Simulation summary

With r²SCAN, we obtain for hcp elemental ruthenium a bulk elastic modulus of 341 GPa. In the lab, it shows a bulk modulus of 320.8 GPa (300 K).